First-principles data

Calculations on GaSbO4 in Cmmm (temperature: 300) with r2SCAN meta-GGA yield a lattice thermal conductivity in its best direction at 300 K by the Boltzmann equation in r2SCAN of 44.50 W/(m K), a mean lattice thermal conductivity with one isotope of each element at 300 K by the Boltzmann equation in r2SCAN of 33.40 W/(m K), a share of the heat-carrying phonons' scattering that is by four-phonon collisions at 300 K by the Boltzmann equation in r2SCAN of 4.5 %, a free path beyond which half of the heat is carried at 300 K by the Boltzmann equation in r2SCAN of 59.4 nm, a lattice thermal conductivity along a at 300 K by the Boltzmann equation in r2SCAN of 18.77 W/(m K) and a lattice thermal conductivity along b at 300 K by the Boltzmann equation in r2SCAN of 35.66 W/(m K).
Calculations on ZnPt3O7 in R-3 (temperature: 300) with r2SCAN meta-GGA yield a lattice thermal conductivity in its best direction at 300 K by the Boltzmann equation in r2SCAN of 73.12 W/(m K), a mean lattice thermal conductivity with one isotope of each element at 300 K by the Boltzmann equation in r2SCAN of 52.51 W/(m K), a share of the heat-carrying phonons' scattering that is by four-phonon collisions at 300 K by the Boltzmann equation in r2SCAN of 6.5 %, a free path beyond which half of the heat is carried at 300 K by the Boltzmann equation in r2SCAN of 287.5 nm, a lattice thermal conductivity along a at 300 K by the Boltzmann equation in r2SCAN of 73.12 W/(m K) and a lattice thermal conductivity along b at 300 K by the Boltzmann equation in r2SCAN of 73.12 W/(m K).
With r2SCAN meta-GGA, we obtain for Ta₇O₁₆(BO₃) in Pm, #6 (temperature: 300) a lattice thermal conductivity in its best direction at 300 K by the Boltzmann equation in r2SCAN of 7.47 W/(m K), a mean lattice thermal conductivity with one isotope of each element at 300 K by the Boltzmann equation in r2SCAN of 3.53 W/(m K), a share of the heat-carrying phonons' scattering that is by four-phonon collisions at 300 K by the Boltzmann equation in r2SCAN of 13.2 %, a free path beyond which half of the heat is carried at 300 K by the Boltzmann equation in r2SCAN of 10.3 nm, a lattice thermal conductivity along a at 300 K by the Boltzmann equation in r2SCAN of 1.75 W/(m K) and a lattice thermal conductivity along b at 300 K by the Boltzmann equation in r2SCAN of 7.47 W/(m K).
Calculations on Zn₁₀Ni₃O₁₆ in C2/m, #12 (temperature: 300) with r2SCAN meta-GGA yield a lattice thermal conductivity in its best direction at 300 K by the Boltzmann equation in r2SCAN of 2.95 W/(m K), a mean lattice thermal conductivity with one isotope of each element at 300 K by the Boltzmann equation in r2SCAN of 2.30 W/(m K), a share of the heat-carrying phonons' scattering that is by four-phonon collisions at 300 K by the Boltzmann equation in r2SCAN of 18.6 %, a free path beyond which half of the heat is carried at 300 K by the Boltzmann equation in r2SCAN of 22.6 nm, a lattice thermal conductivity along a at 300 K by the Boltzmann equation in r2SCAN of 2.80 W/(m K) and a lattice thermal conductivity along b at 300 K by the Boltzmann equation in r2SCAN of 2.13 W/(m K).
With r2SCAN meta-GGA, we obtain for LuVIr₂Sb₂ in I4̄2d, #122 (temperature: 300) a lattice thermal conductivity in its best direction at 300 K by the Boltzmann equation in r2SCAN of 6.62 W/(m K), a mean lattice thermal conductivity with one isotope of each element at 300 K by the Boltzmann equation in r2SCAN of 6.36 W/(m K), a share of the heat-carrying phonons' scattering that is by four-phonon collisions at 300 K by the Boltzmann equation in r2SCAN of 4.1 %, a free path beyond which half of the heat is carried at 300 K by the Boltzmann equation in r2SCAN of 55.1 nm, a lattice thermal conductivity along a at 300 K by the Boltzmann equation in r2SCAN of 6.62 W/(m K) and a lattice thermal conductivity along b at 300 K by the Boltzmann equation in r2SCAN of 6.62 W/(m K).
Calculations on Y₉HgTaMo₅O₃₂ in P2, #3 (temperature: 300) with r2SCAN meta-GGA yield a lattice thermal conductivity in its best direction at 300 K by the Boltzmann equation in r2SCAN of 1.84 W/(m K), a mean lattice thermal conductivity with one isotope of each element at 300 K by the Boltzmann equation in r2SCAN of 1.51 W/(m K), a share of the heat-carrying phonons' scattering that is by four-phonon collisions at 300 K by the Boltzmann equation in r2SCAN of 11.8 %, a free path beyond which half of the heat is carried at 300 K by the Boltzmann equation in r2SCAN of 9.0 nm, a lattice thermal conductivity along a at 300 K by the Boltzmann equation in r2SCAN of 1.58 W/(m K) and a lattice thermal conductivity along b at 300 K by the Boltzmann equation in r2SCAN of 1.24 W/(m K).
With r2SCAN meta-GGA, we obtain for ZnGa2GeN4 in Pc a lattice thermal conductivity in its best direction at 300 K by the Boltzmann equation in r2SCAN of 97.49 W/(m K).
Calculations on AuScO₂ in R3̄m, #166 (temperature: 300) with r2SCAN meta-GGA yield a lattice thermal conductivity in its best direction at 300 K by the Boltzmann equation in r2SCAN of 21.66 W/(m K), a mean lattice thermal conductivity with one isotope of each element at 300 K by the Boltzmann equation in r2SCAN of 17.52 W/(m K), a share of the heat-carrying phonons' scattering that is by four-phonon collisions at 300 K by the Boltzmann equation in r2SCAN of 14.0 %, a free path beyond which half of the heat is carried at 300 K by the Boltzmann equation in r2SCAN of 41.5 nm, a lattice thermal conductivity along a at 300 K by the Boltzmann equation in r2SCAN of 15.44 W/(m K) and a lattice thermal conductivity along b at 300 K by the Boltzmann equation in r2SCAN of 15.44 W/(m K).
Calculations on chalcopyrite AGSe (temperature: 300) with r2SCAN+rVV10 yield a lattice thermal conductivity in its best direction at 300 K by the Boltzmann equation in r2SCAN of 0.71 W/(m K), a mean lattice thermal conductivity with one isotope of each element at 300 K by the Boltzmann equation in r2SCAN of 0.69 W/(m K), a share of the heat-carrying phonons' scattering that is by four-phonon collisions at 300 K by the Boltzmann equation in r2SCAN of 35.0 %, a free path beyond which half of the heat is carried at 300 K by the Boltzmann equation in r2SCAN of 4.2 nm, a lattice thermal conductivity along a at 300 K by the Boltzmann equation in r2SCAN of 0.71 W/(m K) and a lattice thermal conductivity along b at 300 K by the Boltzmann equation in r2SCAN of 0.71 W/(m K). Experiment gives AgGaSe2 (I-42d) a thermal conductivity of 1.1 W/(m K) (single crystal, in the basal plane).
Calculations on calcite-type aluminum orthoborate (temperature: 300) with r2SCAN meta-GGA yield a lattice thermal conductivity in its best direction at 300 K by the Boltzmann equation in r2SCAN of 45.21 W/(m K), a mean lattice thermal conductivity with one isotope of each element at 300 K by the Boltzmann equation in r2SCAN of 44.95 W/(m K), a share of the heat-carrying phonons' scattering that is by four-phonon collisions at 300 K by the Boltzmann equation in r2SCAN of 3.0 %, a free path beyond which half of the heat is carried at 300 K by the Boltzmann equation in r2SCAN of 36.6 nm, a lattice thermal conductivity along a at 300 K by the Boltzmann equation in r2SCAN of 45.21 W/(m K) and a lattice thermal conductivity along b at 300 K by the Boltzmann equation in r2SCAN of 45.21 W/(m K).
Calculations on Cs₂Hg₂ZnSnSb₄ in C222, #21 (temperature: 300) with r2SCAN meta-GGA yield a lattice thermal conductivity in its best direction at 300 K by the Boltzmann equation in r2SCAN of 0.36 W/(m K), a mean lattice thermal conductivity with one isotope of each element at 300 K by the Boltzmann equation in r2SCAN of 0.26 W/(m K), a share of the heat-carrying phonons' scattering that is by four-phonon collisions at 300 K by the Boltzmann equation in r2SCAN of 19.7 %, a free path beyond which half of the heat is carried at 300 K by the Boltzmann equation in r2SCAN of 3.7 nm, a lattice thermal conductivity along a at 300 K by the Boltzmann equation in r2SCAN of 0.28 W/(m K) and a lattice thermal conductivity along b at 300 K by the Boltzmann equation in r2SCAN of 0.13 W/(m K).
Calculations on Te₄S in C2, #5 (temperature: 300) with r2SCAN+rVV10 yield a lattice thermal conductivity in its best direction at 300 K by the Boltzmann equation in r2SCAN of 1.15 W/(m K), a mean lattice thermal conductivity with one isotope of each element at 300 K by the Boltzmann equation in r2SCAN of 0.82 W/(m K), a share of the heat-carrying phonons' scattering that is by four-phonon collisions at 300 K by the Boltzmann equation in r2SCAN of 8.9 %, a free path beyond which half of the heat is carried at 300 K by the Boltzmann equation in r2SCAN of 16.9 nm, a lattice thermal conductivity along a at 300 K by the Boltzmann equation in r2SCAN of 0.96 W/(m K) and a lattice thermal conductivity along b at 300 K by the Boltzmann equation in r2SCAN of 0.68 W/(m K).
Calculations on HfZrS6 in Pm (temperature: 300) with r2SCAN+rVV10 yield a lattice thermal conductivity in its best direction at 300 K by the Boltzmann equation in r2SCAN of 20.52 W/(m K), a mean lattice thermal conductivity with one isotope of each element at 300 K by the Boltzmann equation in r2SCAN of 10.80 W/(m K), a share of the heat-carrying phonons' scattering that is by four-phonon collisions at 300 K by the Boltzmann equation in r2SCAN of 8.7 %, a free path beyond which half of the heat is carried at 300 K by the Boltzmann equation in r2SCAN of 67.9 nm, a lattice thermal conductivity along a at 300 K by the Boltzmann equation in r2SCAN of 10.06 W/(m K) and a lattice thermal conductivity along b at 300 K by the Boltzmann equation in r2SCAN of 20.52 W/(m K).
Calculations on MgSnP2 in P-4m2 (temperature: 300) with r2SCAN+rVV10 yield a lattice thermal conductivity in its best direction at 300 K by the Boltzmann equation in r2SCAN of 30.37 W/(m K), a mean lattice thermal conductivity with one isotope of each element at 300 K by the Boltzmann equation in r2SCAN of 29.53 W/(m K), a share of the heat-carrying phonons' scattering that is by four-phonon collisions at 300 K by the Boltzmann equation in r2SCAN of 9.4 %, a free path beyond which half of the heat is carried at 300 K by the Boltzmann equation in r2SCAN of 189.8 nm, a lattice thermal conductivity along a at 300 K by the Boltzmann equation in r2SCAN of 30.37 W/(m K) and a lattice thermal conductivity along b at 300 K by the Boltzmann equation in r2SCAN of 30.37 W/(m K).
With r2SCAN+rVV10, we obtain for BeGeN₂ in I4̄2d, #122 (temperature: 300) a lattice thermal conductivity in its best direction at 300 K by the Boltzmann equation in r2SCAN of 92.16 W/(m K), a mean lattice thermal conductivity with one isotope of each element at 300 K by the Boltzmann equation in r2SCAN of 100.18 W/(m K), a share of the heat-carrying phonons' scattering that is by four-phonon collisions at 300 K by the Boltzmann equation in r2SCAN of 1.0 %, a free path beyond which half of the heat is carried at 300 K by the Boltzmann equation in r2SCAN of 274.4 nm, a lattice thermal conductivity along a at 300 K by the Boltzmann equation in r2SCAN of 77.25 W/(m K) and a lattice thermal conductivity along b at 300 K by the Boltzmann equation in r2SCAN of 77.25 W/(m K).
With r2SCAN meta-GGA, we obtain for rocksalt calcium sulphide (temperature: 300) a lattice thermal conductivity in its best direction at 300 K by the Boltzmann equation in r2SCAN of 27.10 W/(m K), a mean lattice thermal conductivity with one isotope of each element at 300 K by the Boltzmann equation in r2SCAN of 29.31 W/(m K), a share of the heat-carrying phonons' scattering that is by four-phonon collisions at 300 K by the Boltzmann equation in r2SCAN of 17.0 %, a free path beyond which half of the heat is carried at 300 K by the Boltzmann equation in r2SCAN of 42.1 nm, a lattice thermal conductivity along a at 300 K by the Boltzmann equation in r2SCAN of 27.10 W/(m K) and a lattice thermal conductivity along b at 300 K by the Boltzmann equation in r2SCAN of 27.10 W/(m K).
Calculations on Th3P4-type Th₃As₄ (temperature: 300) with r2SCAN meta-GGA yield a lattice thermal conductivity in its best direction at 300 K by the Boltzmann equation in r2SCAN of 3.26 W/(m K), a mean lattice thermal conductivity with one isotope of each element at 300 K by the Boltzmann equation in r2SCAN of 3.26 W/(m K), a share of the heat-carrying phonons' scattering that is by four-phonon collisions at 300 K by the Boltzmann equation in r2SCAN of 3.9 %, a free path beyond which half of the heat is carried at 300 K by the Boltzmann equation in r2SCAN of 29.0 nm, a lattice thermal conductivity along a at 300 K by the Boltzmann equation in r2SCAN of 3.26 W/(m K) and a lattice thermal conductivity along b at 300 K by the Boltzmann equation in r2SCAN of 3.26 W/(m K). Measurements on it find a thermal conductivity of 5.44 W/(m K).
Calculations on ordered BeTe₀.₅Se₀.₅ in I4̄2d, #122 (temperature: 300) with r2SCAN+rVV10 yield a lattice thermal conductivity in its best direction at 300 K by the Boltzmann equation in r2SCAN of 44.70 W/(m K), a mean lattice thermal conductivity with one isotope of each element at 300 K by the Boltzmann equation in r2SCAN of 70.11 W/(m K), a share of the heat-carrying phonons' scattering that is by four-phonon collisions at 300 K by the Boltzmann equation in r2SCAN of 6.1 %, a free path beyond which half of the heat is carried at 300 K by the Boltzmann equation in r2SCAN of 163.4 nm, a lattice thermal conductivity along a at 300 K by the Boltzmann equation in r2SCAN of 44.23 W/(m K) and a lattice thermal conductivity along b at 300 K by the Boltzmann equation in r2SCAN of 44.23 W/(m K).
Calculations on NaLaMn₂As₂O in P4/nmm, #129 (temperature: 300) with r2SCAN meta-GGA (remark: without scattering by spins) yield a lattice thermal conductivity in its best direction at 300 K by the Boltzmann equation in r2SCAN of 8.26 W/(m K), a mean lattice thermal conductivity with one isotope of each element at 300 K by the Boltzmann equation in r2SCAN of 6.14 W/(m K), a lattice thermal conductivity along a at 300 K by the Boltzmann equation in r2SCAN of 8.26 W/(m K), a lattice thermal conductivity along b at 300 K by the Boltzmann equation in r2SCAN of 8.26 W/(m K) and a lattice thermal conductivity along c at 300 K by the Boltzmann equation in r2SCAN of 1.88 W/(m K).
Calculations on KSi₂As₃ in C2/c, #15 (temperature: 300) with r2SCAN meta-GGA yield a lattice thermal conductivity in its best direction at 300 K by the Boltzmann equation in r2SCAN of 1.73 W/(m K), a mean lattice thermal conductivity with one isotope of each element at 300 K by the Boltzmann equation in r2SCAN of 1.32 W/(m K), a share of the heat-carrying phonons' scattering that is by four-phonon collisions at 300 K by the Boltzmann equation in r2SCAN of 21.4 %, a free path beyond which half of the heat is carried at 300 K by the Boltzmann equation in r2SCAN of 8.8 nm, a lattice thermal conductivity along a at 300 K by the Boltzmann equation in r2SCAN of 1.73 W/(m K) and a lattice thermal conductivity along b at 300 K by the Boltzmann equation in r2SCAN of 1.72 W/(m K).
With r2SCAN meta-GGA, we obtain for BaSrSi in Pnma, #62 (temperature: 300) a lattice thermal conductivity in its best direction at 300 K by the Boltzmann equation in r2SCAN of 1.36 W/(m K), a mean lattice thermal conductivity with one isotope of each element at 300 K by the Boltzmann equation in r2SCAN of 1.26 W/(m K), a share of the heat-carrying phonons' scattering that is by four-phonon collisions at 300 K by the Boltzmann equation in r2SCAN of 13.1 %, a free path beyond which half of the heat is carried at 300 K by the Boltzmann equation in r2SCAN of 18.2 nm, a lattice thermal conductivity along a at 300 K by the Boltzmann equation in r2SCAN of 1.09 W/(m K) and a lattice thermal conductivity along b at 300 K by the Boltzmann equation in r2SCAN of 1.36 W/(m K).
Calculations on Cd2Si2AsP3 in C2 with r2SCAN meta-GGA yield a lattice thermal conductivity in its best direction at 300 K by the Boltzmann equation in r2SCAN of 10.55 W/(m K).
Calculations on LaFe₆Pt₂TlSb₂₄ in R3̄, #148 (temperature: 300) with r2SCAN meta-GGA yield a lattice thermal conductivity in its best direction at 300 K by the Boltzmann equation in r2SCAN of 2.39 W/(m K), a mean lattice thermal conductivity with one isotope of each element at 300 K by the Boltzmann equation in r2SCAN of 2.31 W/(m K), a share of the heat-carrying phonons' scattering that is by four-phonon collisions at 300 K by the Boltzmann equation in r2SCAN of 13.2 %, a free path beyond which half of the heat is carried at 300 K by the Boltzmann equation in r2SCAN of 42.0 nm, a lattice thermal conductivity along a at 300 K by the Boltzmann equation in r2SCAN of 2.39 W/(m K) and a lattice thermal conductivity along b at 300 K by the Boltzmann equation in r2SCAN of 2.39 W/(m K).
With r2SCAN+rVV10, we obtain for Cd4AsP3 in P21 (temperature: 300) a lattice thermal conductivity in its best direction at 300 K by the Boltzmann equation in r2SCAN of 1.78 W/(m K), a mean lattice thermal conductivity with one isotope of each element at 300 K by the Boltzmann equation in r2SCAN of 1.59 W/(m K), a share of the heat-carrying phonons' scattering that is by four-phonon collisions at 300 K by the Boltzmann equation in r2SCAN of 14.1 %, a free path beyond which half of the heat is carried at 300 K by the Boltzmann equation in r2SCAN of 53.8 nm, a lattice thermal conductivity along a at 300 K by the Boltzmann equation in r2SCAN of 1.35 W/(m K) and a lattice thermal conductivity along b at 300 K by the Boltzmann equation in r2SCAN of 1.60 W/(m K).
With r2SCAN meta-GGA, we obtain for Be₄B₆O₁₂S in R3c, #161 a lattice thermal conductivity in its best direction at 300 K by the Boltzmann equation in r2SCAN of 5.22 W/(m K).
With r2SCAN meta-GGA, we obtain for Li₂PtO₃ (lithium platinate) in Fddd, #70 (temperature: 300) a lattice thermal conductivity in its best direction at 300 K by the Boltzmann equation in r2SCAN of 4.44 W/(m K), a mean lattice thermal conductivity with one isotope of each element at 300 K by the Boltzmann equation in r2SCAN of 4.16 W/(m K), a share of the heat-carrying phonons' scattering that is by four-phonon collisions at 300 K by the Boltzmann equation in r2SCAN of 15.2 %, a free path beyond which half of the heat is carried at 300 K by the Boltzmann equation in r2SCAN of 44.9 nm, a lattice thermal conductivity along a at 300 K by the Boltzmann equation in r2SCAN of 3.84 W/(m K) and a lattice thermal conductivity along b at 300 K by the Boltzmann equation in r2SCAN of 4.44 W/(m K).
With r2SCAN meta-GGA, we obtain for In₃S₂ in C2/m, #12 (temperature: 300) a lattice thermal conductivity in its best direction at 300 K by the Boltzmann equation in r2SCAN of 0.78 W/(m K), a mean lattice thermal conductivity with one isotope of each element at 300 K by the Boltzmann equation in r2SCAN of 0.58 W/(m K), a share of the heat-carrying phonons' scattering that is by four-phonon collisions at 300 K by the Boltzmann equation in r2SCAN of 20.5 %, a free path beyond which half of the heat is carried at 300 K by the Boltzmann equation in r2SCAN of 6.6 nm, a lattice thermal conductivity along a at 300 K by the Boltzmann equation in r2SCAN of 0.57 W/(m K) and a lattice thermal conductivity along b at 300 K by the Boltzmann equation in r2SCAN of 0.78 W/(m K).
Calculations on PON (phosphorus oxynitride) in Cc, #9 (temperature: 300) with r2SCAN meta-GGA yield a lattice thermal conductivity in its best direction at 300 K by the Boltzmann equation in r2SCAN of 54.86 W/(m K), a mean lattice thermal conductivity with one isotope of each element at 300 K by the Boltzmann equation in r2SCAN of 52.17 W/(m K), a share of the heat-carrying phonons' scattering that is by four-phonon collisions at 300 K by the Boltzmann equation in r2SCAN of 9.0 %, a free path beyond which half of the heat is carried at 300 K by the Boltzmann equation in r2SCAN of 49.9 nm, a lattice thermal conductivity along a at 300 K by the Boltzmann equation in r2SCAN of 52.70 W/(m K) and a lattice thermal conductivity along b at 300 K by the Boltzmann equation in r2SCAN of 52.88 W/(m K).
Calculations on ZnGa2SnN4 in I-42m (temperature: 300) with r2SCAN meta-GGA yield a lattice thermal conductivity in its best direction at 300 K by the Boltzmann equation in r2SCAN of 76.56 W/(m K), a mean lattice thermal conductivity with one isotope of each element at 300 K by the Boltzmann equation in r2SCAN of 87.65 W/(m K), a share of the heat-carrying phonons' scattering that is by four-phonon collisions at 300 K by the Boltzmann equation in r2SCAN of 4.5 %, a free path beyond which half of the heat is carried at 300 K by the Boltzmann equation in r2SCAN of 267.9 nm, a lattice thermal conductivity along a at 300 K by the Boltzmann equation in r2SCAN of 76.56 W/(m K) and a lattice thermal conductivity along b at 300 K by the Boltzmann equation in r2SCAN of 76.56 W/(m K).
With r2SCAN meta-GGA, we obtain for Ba₃SiTe₄Br₂ in Cmc2₁, #36 (temperature: 300) a lattice thermal conductivity in its best direction at 300 K by the Boltzmann equation in r2SCAN of 0.93 W/(m K), a mean lattice thermal conductivity with one isotope of each element at 300 K by the Boltzmann equation in r2SCAN of 0.71 W/(m K), a share of the heat-carrying phonons' scattering that is by four-phonon collisions at 300 K by the Boltzmann equation in r2SCAN of 8.3 %, a free path beyond which half of the heat is carried at 300 K by the Boltzmann equation in r2SCAN of 26.8 nm, a lattice thermal conductivity along a at 300 K by the Boltzmann equation in r2SCAN of 0.56 W/(m K) and a lattice thermal conductivity along b at 300 K by the Boltzmann equation in r2SCAN of 0.60 W/(m K).
Calculations on BaAgScTe₃ in Pnma, #62 (temperature: 300) with r2SCAN meta-GGA yield a lattice thermal conductivity in its best direction at 300 K by the Boltzmann equation in r2SCAN of 1.60 W/(m K), a mean lattice thermal conductivity with one isotope of each element at 300 K by the Boltzmann equation in r2SCAN of 1.03 W/(m K), a share of the heat-carrying phonons' scattering that is by four-phonon collisions at 300 K by the Boltzmann equation in r2SCAN of 8.8 %, a free path beyond which half of the heat is carried at 300 K by the Boltzmann equation in r2SCAN of 21.7 nm, a lattice thermal conductivity along a at 300 K by the Boltzmann equation in r2SCAN of 0.67 W/(m K) and a lattice thermal conductivity along b at 300 K by the Boltzmann equation in r2SCAN of 1.60 W/(m K).
Calculations on SnAs₂ in Pnma, #62 (temperature: 300) with r2SCAN meta-GGA yield a lattice thermal conductivity in its best direction at 300 K by the Boltzmann equation in r2SCAN of 17.84 W/(m K), a mean lattice thermal conductivity with one isotope of each element at 300 K by the Boltzmann equation in r2SCAN of 8.55 W/(m K), a share of the heat-carrying phonons' scattering that is by four-phonon collisions at 300 K by the Boltzmann equation in r2SCAN of 9.3 %, a free path beyond which half of the heat is carried at 300 K by the Boltzmann equation in r2SCAN of 52.4 nm, a lattice thermal conductivity along a at 300 K by the Boltzmann equation in r2SCAN of 4.25 W/(m K) and a lattice thermal conductivity along b at 300 K by the Boltzmann equation in r2SCAN of 17.84 W/(m K).